Calculated properties

Crystal  Symmetry  Case  Functional  Remark  Result
gaseous Mo(SiBrCl2)Br3  -  -  ωB97M-V//ωB97X-D3(BJ)  the singlet is spin-contaminated, so the true gap may be twice this  energy of the singlet relative to the triplet 37.3 kJ/mol
the gas-phase dissociative electron attachment e⁻ + GeMe3(NCO) → GeMe3⁻ + NCO  -  -  CCSD(T)//ωB97X-D3(BJ)  not checked against measurements  thermochemical threshold energy at 0 K 3.36 eV
amorphous gallium-zinc oxide (1:2 Ga:Zn)  -  Zn atom (with a share of the trapped electrons; neighbours O at 1.99, 2.02 and 2.03 Å; nearest metal Zn at 2.61 Å; 1.51 Å from the defect) at an O vacancy (charge 0; the missing O was bonded to 4 Zn; nearest metals Zn at 1.5 Å, Zn at 1.6 Å, Zn at 1.9 Å, Zn at 2.2 Å and Zn at 3.1 Å)  LAK on r2SCAN geometries  such values missed their lab check; a learned potential made the glass  quadrupole coupling C_Q of ⁶⁷Zn 16.5 MHz; field-gradient asymmetry η 0.71
Mo/o-HfO2/Mo stack in short circuit ((001)-oriented Pca2_1 film, (110)-oriented metal)  -  8 cation planes thick, bcc Mo strained to fit the film, abrupt single-domain model, polarization counted from cubic fluorite, with 1 O removed for each outermost cation at its top interface, polarized away from the top interface  r2SCAN+rVV10  not checked against measurements  out-of-plane electric field in the film (negative if it opposes the polarization) 4.2 MV/cm
amorphous indium-zinc oxide (5:1 In:Zn)  -  In atom (bonded to 5 O; 1.98 Å from the defect) at an O vacancy holding one H (charge +1; as H on metal; the missing O was bonded to 3 In; nearest metals In at 1.9 Å, In at 2.0 Å, In at 2.1 Å, Zn at 3.5 Å and In at 3.5 Å)  DFT (r2SCAN)  not checked against measurements; a learned potential made the glass; without the cell's charged background, about 0.2 eV higher per unit of positive charge; with the core hole its sign may differ  initial-state In 1s binding-energy shift (relative to its element's mean in the defect-free film) 0.25 eV; initial-state In 1s binding-energy shift (relative to the same atom without the defect) -0.04 eV
isolated Ag adatom on the bare MgO(100) surface  -  -  HSE06//r2SCAN+rVV10  the same calculation in r2SCAN+rVV10 missed its lab check on barriers  hopping diffusion barrier in the easiest direction 0.138 eV
subsurface interstitial O under the stepped Rh(211) surface  -  the most weakly bound atom of an adsorbed layer of 5.6 O atoms/nm² (4 per cell), with the others left on the surface, most stable site 2.15 to 4.3 Å deep  BEEF-vdW on rescaled rev-vdW-DF2 geometries  the same calculation in rev-vdW-DF2 missed its lab check on pure metals  energy relative to O on the surface 2.66 eV
C diffusion along the coincidence interface of Rh(111) with two sheets of graphene  -  supercell with 13:16 surface unit cells, rotation angle 13.9°, in-plane strains in graphene of -1.6% and -1.6%  r2SCAN+rVV10  the same calculation in r2SCAN missed its lab check; an idealized interface  activation energy including any defect formation (along [-101]) 0.81 eV; activation energy including any defect formation (along [1-21]) 0.81 eV; activation energy in the easiest direction minus the bulk's -0.87 eV; activation energy in the easiest direction minus the bulk's, plus the segregation energy -1.32 eV
clean (010)-oriented NiSi surface (Pnma convention, b shorter than a and c)  -  Al atom (bonded to 2 C, and to Si of the surface) of intact adsorbed AlHMe2, at a coverage of 0.89/nm²  PBEsol ΔSCF on r2SCAN+rVV10 geometries  not checked against measurements; the thin slab distorts; the surface is metastable, as it has a lower form; partly dissociated, with a bond stretched by over 18%; at best metastable, as a reacted form is lower  core-level Al 2p3/2 binding-energy shift (relative to Al bonded to H and 2 C in gaseous AlHMe2, after adding the adsorbate-free surface's work function) -2.50 eV
product complex of the gas-phase ligand exchange SiH(N(CH3)2)3 + Zn(C2H5)2 → Si(CH2CH3)(N(CH3)2)3 + ZnH(C2H5)  -  multiplicity: singlet  r2SCAN-D4//ωB97X-D3(BJ)  not checked against measurements  enthalpy at 298 K relative to the separated reactants -77.6 kJ/mol
thermal ALD of HfSi on Si-terminated HfSi(210) (axes b < c < a) from HfF4, then SiH4, then H2  -  doses: 10 Pa for 2 s then 100 Pa for 10 s then 100 Pa for 10 s, with 5 s purges  a mean-field microkinetic model on rev-vdW-DF2 (worse than guessing on published processes)  this model missed its lab check; some by-products' volatility is assumed; no growth of HfSi; that may be false, as this functional puts deposition too far uphill; growth may be false, as a reactant would probably just condense  net Hf growth per cycle (100 °C) 0.00 atoms/nm²; net Si growth per cycle (100 °C) 0.00 atoms/nm²; net Hf growth per cycle (200 °C) 0.00 atoms/nm²; net Si growth per cycle (200 °C) 0.00 atoms/nm²
β-Ga2O3  -  C_O center, charge -1, spin 1/2, on the O site with 3 Ga at a mean 1.87 Å, about Cs symmetry, nucleus: Ga with 1 C at 1.90 Å and 5 O at 1.97 to 2.24 Å, 1.9 Å from the atom with the most spin  r2SCAN on HSE06 geometries  -  quadrupole coupling eQVzz/h of ⁶⁹Ga -60.8 MHz; net spin on the atom (in its Voronoi cell) 0.003 electrons
initially bare RuAl(110), after adsorbing 12.0 Cl per nm²  -  removal of one surface atom as AlCl3(g), 1.00 nm² cell  rev-vdW-DF2//r2SCAN+rVV10  not checked against measurements; a rebuilt layer, which a real surface needn't reach; an upper bound; r2SCAN+rVV10's magnetism here may be an artefact  removal energy (at the easiest site found, with any ligands taken from the surface) 1.39 eV
magnesium cadmium telluride (Mg3CdTe4)  P-43m  P_Te center, atomically ordered alloy  r2SCAN+rVV10  -  Bader charge of the P atom (defect charge +1) -1.46 e; Bader charge of the P atom (defect charge -1) -1.88 e
Ga on As's site near the interface of Al2O3 on cation-terminated In0.5Ga0.5As(001)  -  8.0 Å into the In0.5Ga0.5As from interface 1, the upper cation-terminated (001) face of In0.5Ga0.5As against Al2O3, at a site bonded to 2 Ga + 2 In  HISS  one site in one model; the same calculation in HSE06 missed its lab check  transition level above valence band of In0.5Ga0.5As (+1/0) 0.00 eV; transition level above valence band of In0.5Ga0.5As (0/-1) 0.54 eV
amorphous indium-gallium oxide (1:5 In:Ga)  -  O atom (bonded to 1 In and 2 Ga; 2.56 Å from the defect) at an O vacancy (charge +2; the missing O was bonded to 3 Ga; nearest metals Ga at 2.1 Å, Ga at 2.3 Å, Ga at 2.7 Å, Ga at 2.7 Å and Ga at 3.8 Å)  DFT (r2SCAN)  such values missed their lab check; a learned potential made the glass  quadrupole coupling C_Q of ¹⁷O 5.60 MHz; field-gradient asymmetry η 0.27
antipolar orthorhombic (Pbca) Hf0.5Zr0.5O2 with La on 6.25% of the cation sites and H on 3.12% of the anion sites  -  stress-free, one quasi-random Hf15Zr15La2O62H2 cell  HSE06 on r2SCAN+rVV10 geometries  not checked against measurements  calculated band gap (counting any defect levels) 5.41 eV
orthorhombic antipolar HfO2 (space group No. 61, Pbca) containing yttrium on 12.5% of its cation sites and charge-balancing oxygen vacancies on 3.12% of its O sites  -  0% biaxial strain relative to the polar phase's (001) plane, lowest-energy orientation for this phase, one Hf28Y4O62 SQS cell  r2SCAN+rVV10  -  mean Bader charge of Y 2.25 e; mean Bader charge of Hf 2.72 e; mean Bader charge of O -1.37 e
initially bare 4H-SiC(11-20) after adsorption of 11.2 Cl per nm²  -  reaction HCl(g) → Cl(surface) + 1/2 H2(g), periodic surface cell, 1.07 nm² in area  r2SCAN+rVV10  this method missed its lab check on metals; a rebuilt layer, which a real surface needn't reach  mean reaction energy (from zero up to this coverage) -1.07 eV
the product complex of the gas-phase protolysis Nb(N(CH3)2)5 + HCl → Nb(N(CH3)2)4Cl + HN(CH3)2  -  singlet  ωB97M-V//ωB97X-D3(BJ)  not checked against measurements  enthalpy at 298 K relative to the separated reactants -147.0 kJ/mol
adsorbate-free Pt(111)  -  F atom (in F5W; bonded to W; F-W 1.87 Å) of the adsorbed product of the step WF6 → WF5* + F*, at a coverage of 0.94/nm²  r2SCAN on r2SCAN+rVV10 geometries  the program warned about the relaxation's electronic state; the product may have lower forms  Bader charge of F (ground state) -0.56 e
α-Al2O3  R-3c  Ge_Al–N_O pair, charge -1, spin 1/2, about C1 symmetry, nucleus: N with 1 Ge at 1.79 Å and 3 Al at 1.84 to 1.93 Å, part of the defect, 1.79 Å from the atom with the most spin  DD-PBE0 on HSE06 geometries  this charge is never the stable one  isotropic ¹⁴N hyperfine coupling a 27.4 MHz; axial ¹⁴N hyperfine coupling b (A∥ = a + 2b) 5.61 MHz; quadrupole coupling eQVzz/h of ¹⁴N 1.95 MHz; net spin on the atom (in its Voronoi cell) 0.097 electrons
perovskite cell of 8 BaTiO3 units with co-substitution of 6 Ba by Y and 6 Ti by Al  -  one SQS supercell, lattice and ions fully relaxed  DFT (PBEsol)  not checked against measurements  energy relative to 0.25 perovskite BaTiO3 + 0.75 perovskite YAlO3 307.1 meV per formula unit
amorphous multicomponent oxide with In, Ga and Zn cations in a mole ratio of 2:1:2  -  In atom (neighbours O at 2.12, 2.13, 2.14, 2.17 and 2.17 Å; nearest metal Zn at 2.97 Å; 5.96 Å from the defect) at an O vacancy holding one H (charge 0; as H on metal; the missing O was bonded to 1 In and 3 Zn; nearest metals Zn at 1.8 Å, Zn at 2.3 Å, Zn at 2.3 Å, In at 3.1 Å and Zn at 3.6 Å)  DFT (r2SCAN)  a learned potential made the glass; this form is never the stable one in HSE06  net s spin on the atom (in its PAW sphere) 0.002 electrons; net p spin on the atom (in its PAW sphere) 0.002 electrons; net d spin on the atom (in its PAW sphere) 0.001 electrons